DFT results

HSE06 hybrid DFT run on Cd4MgZnSe5Te (space group Cm, no. 8), -2% biaxial strain parallel to (001) finished: computed minimum direct band gap = 1.611 eV, E(ε) − E(0) = 4.902 meV/atom, mean in-plane stress σ∥ (positive = tensile) = -1.392 GPa
WC run on Mg4Se3Te (space group Cm), +1% uniaxial strain along [010] finished: computed minimum direct band gap = 1.962 eV
DD-r2SCANH run on CaHgO2 (space group R-3m), +4.5% uniaxial strain along [11-20] finished: computed minimum direct band gap = 5.252 eV
DD-r2SCANH run on Cs2NaGaBr6 (space group Fm-3m, no. 225) finished: computed minimum direct band gap = 4.116 eV